Simulation summary

We ran r2SCAN meta-GGA on LaIrH6 (R-3m) and found that its mean electron effective mass is 0.70 electron masses.
We ran r2SCAN meta-GGA on KPSSe2 (Immm) (remark: doubtful) and found that its mean electron effective mass is 0.63 electron masses.
We ran DFT (PBEsol) on ZnAl2SnSb4 (I-42m) (remark: doubtful) and found that its mean electron effective mass is 0.12 electron masses.
When LiAgAl2TeSe3 (Cm) is calculated with r2SCAN meta-GGA, the mean electron effective mass is 0.22 electron masses.
We ran DFT (PBEsol) on BeMg3S2Se2 (R3m) and found that its mean electron effective mass is 0.22 electron masses.
When Be2Zn3CdSeS3Te2 (P1) is calculated with r2SCAN meta-GGA, the mean electron effective mass is 0.20 electron masses.
When Ca2Al3InO8 (Pm) is calculated with r2SCAN meta-GGA, the mean electron effective mass is 0.45 electron masses.
We ran mBJ on CsKNa2Te2 (P4mm) and found that its mean electron effective mass is 0.34 electron masses.
When C2ZnN2S2 (P21/c) is calculated with r2SCAN meta-GGA, the mean electron effective mass is 0.95 electron masses.
When RbKAg2Se2 (P4mm) is calculated with PBEsol+D3(BJ)-ATM, the mean electron effective mass is 0.12 electron masses.
When MgK2ZnF6 (Fm-3m) is calculated with r2SCAN meta-GGA, the mean electron effective mass is 0.53 electron masses.
When RbZnAlBr6 (P312) is calculated with DFT (PBEsol), the mean electron effective mass is 0.35 electron masses.